Simulation summary

AgCu4(PO4)3 in C2/c | r2SCAN | n-type DOS effective mass: 9.8 m_0 | effective DOS Nc (T = 300 K): 7.7e+20 cm⁻³ | separation between the lowest conduction band and the next one of the same spin: 0.00 eV | hole density-of-states effective mass: 21 m_0 | effective DOS Nv (T = 300 K): 2.4e+21 cm⁻³ | energy offset ΔE to the next same-spin valence band: 0.00 eV
tetragonal Cs2KCr2Br7 in I4/mmm, tetragonal | r2SCAN+U+rVV10 | average Bader volume per Cs atom: 38.0 Å^3 | average Bader volume per K atom: 23.0 Å^3 | average Bader volume per Cr atom: 12.0 Å^3 | average Bader volume per Br atom: 36.5 Å^3
Rb5Te2Cl2 in Cmce | r2SCAN+rVV10 | abs(m_spin) on Te (SOC): 0.32 μB | total spin moment M_spin with spin–orbit coupling (SOC): 0.97 μB per formula unit
SrCa3La2Sb2O12 in P1 | r2SCAN | mean Bader effective charge QB of Sr: 1.62 e | mean Bader effective charge QB of Ca: 1.59 e | mean Bader effective charge QB of La: 2.16 e | mean Bader effective charge QB of Sb: 3.03 e | mean Bader effective charge QB of O: -1.40 e
rhombohedral Na3Cr3TaSe8 in R-3m, rhombohedral | r2SCAN | intraband plasma frequency: 1.82 eV | Fermi velocity vF (rms): 4.12 ×10⁵ m/s | ρλ: 62.0 ×10⁻¹⁶ Ω m² | minimum unscreened plasma frequency: 0.18 eV | maximum plasma frequency: 2.23 eV | resistivity–mean free path product along the best axis: 41.5 ×10⁻¹⁶ Ω m²
rhombohedral Bi2SbAs in R3m, rhombohedral | r2SCAN+rVV10 | B0: 32 GPa
PbBiS2F in P4/nmm | r2SCAN+rVV10 | hull distance: 5 meV per atom | energy of cohesion: 3.68 eV atom⁻¹ | D_calc: 7.38 g/cm³ | formation energy E_f calculated with spin–orbit coupling (SOC): -1.015 eV atom⁻¹
monoclinic WRh2Pd4 in C2/m, monoclinic | r2SCAN | unscreened free-electron (Drude) plasma energy: 3.99 eV | minimum Drude plasma frequency over polarization directions: 3.75 eV | lowest plasmon energy: 9.12 eV | localised surface plasmon Q factor (−ε1/ε2) for 633 nm light: 0.22 | opaque-surface solar absorptance α_sol: 29 % | visible light transmission (VLT) through a 10 nm film: 10 %
tetragonal Rb2LaGaO4 in I-4, tetragonal | r2SCAN | VB1–VB2 splitting: 0.00 eV
cubic In7AlSb8 in F-43m, cubic | r2SCAN+rVV10 | single-crystal elastic constant C11: 68.1 GPa | single-crystal elastic constant C12: 36.9 GPa | single-crystal elastic constant C44: 30.8 GPa
cubic Rb2SeCl6 in Fm-3m, cubic | r2SCAN+rVV10 | B0: 19 GPa
rhombohedral barium cuprate in R-3m, rhombohedral | r2SCAN | log-log slope of magnetic moment versus volume: 0.12 | bulk modulus under hydrostatic loading: 49.8 GPa; vs measured: BaCuO2 (Im-3m): bulk modulus = 114 GPa
hexagonal LaPdSb in P63/mmc, hexagonal | r2SCAN+rVV10 | V/N: 25 Å^3/atom
tetragonal FeCo5Ga4 in P4/mmm, tetragonal | r2SCAN | imaginary part of the interband dielectric function at 3 eV: 12 | imaginary part of the interband dielectric function at 5 eV: 9.0
rhombohedral BaRhZnGa in R3m, rhombohedral | r2SCAN | calculated band-gap energy: 0.0 eV
monoclinic lithium gadolinium double tungstate in P2/c, monoclinic | r2SCAN | magnitude of the Gd quadrupole coupling constant: 430 MHz | highest Gd NQR frequency: 241 MHz | Vzz(W): -25.5 ×10²¹ V/m² | (Vxx − Vyy)/Vzz at the W site: 0.91